DFT results

| formula | space group | functional | average spin moment ms per V site including the moments it induces [μB] |
|---|---|---|---|
| NaVH₃BP₂O₁₀ | C2/c | r2SCAN+U | 2 |